Computed values

DFT (LDA) run on HfZr2GeO8 (space group #82) finished: energy of mixing from ZrGeO4 and ZrHfO4 in the I41/a structure = -10.50 meV/atom